Simulation summary

formula & space group & system & theory & remark & surface energy [J m-2] \\
\hline
Zr2Ir3AlGe & R3m & (01-18) surface & DFT-PBEsol & may be polar & 2.03 \\
Pd$_5$Pb & P6/mmm & (21-31) facet & DFT-r2SCAN & perhaps lowered by a distortion & 0.90 \\
Sc2O3 & Pna21 & (201) surface & DFT-r2SCAN & - & 1.47 \\
CuPd$_2$Te$_2$ & C2 & (001) facet & DFT-r2SCAN & - & 0.50 \\
Cd$_2$Be$_3$Se$_5$ & C2 & (42-3) facet & r²SCAN+rVV10 & - & 0.56 \\
Sr4AcAsSe4 & P21/m & (103) surface & r²SCAN+rVV10 & - & 0.55 \\
LaB$_2$C & R-3m & (0001) facet & DFT-PBEsol & - & 1.51 \\
Y3Cu4Si4 & Immm & (001) surface & DFT-r2SCAN & - & 1.67 \\
SiTe$_4$O$_4$F$_{20}$ & I-4 & (001) facet & r²SCAN+rVV10 & - & 0.08 \\
Mg$_2$NiF$_6$ & P4$_2$/mnm & (110) facet & DFT-r2SCAN & - & 0.76 \\
Mg$_5$Ag$_9$ & Cm & (201) facet & DFT (LDA) & - & 1.19 \\
BaCu$_2$ThS$_4$ & C2/m & (001) facet & DFT-r2SCAN & may be polar & 0.99 \\
Mg$_2$Zr$_7$C$_3$N$_6$ & P-31m & (2-1-12) facet & DFT-PBEsol & - & 1.49 \\
Sr3Bi2Si3S12 & Ia-3d & (100) surface & r²SCAN+rVV10 & may be polar & 0.73 \\
Dy$_7$O$_9$F$_3$ & R3 & (10-10) facet & DFT-r2SCAN & - & 1.22 \\
Pt$_2$Ge & I4/mmm & (103) facet & DFT-r2SCAN & - & 1.18 \\
Li4Ca2Si2S3 & R-3m & (01-15) surface & DFT-r2SCAN & - & 0.60 \\
Ni$_4$As$_3$P$_2$ & P-6m2 & (10-15) facet, treated as non-magnetic & DFT-r2SCAN & - & 1.01 \\
Cs$_2$Ba$_4$NiZn$_4$Si$_{29}$ & I-4 & (001) facet, treated as non-magnetic & DFT-r2SCAN & - & 0.92 \\
LiLa$_2$BiO$_6$ & P2$_1$/c & (001) facet & DFT-r2SCAN & - & 0.90 \\
Pd6Ga2B & Fm-3m & (311) surface & DFT-PBEsol & - & 1.53 \\
C15 CeOs$_2$ & - & (331) facet & DFT-r2SCAN & - & 2.11 \\
BeGeAs$_2$ & Pna2$_1$ & (100) facet & DFT-r2SCAN & - & 0.82 \\
Ba$_2$AlNbO$_6$ (barium aluminum niobate) & Pmc2$_1$ & (110) facet & DFT-r2SCAN & perhaps lowered by a distortion & 0.80 \\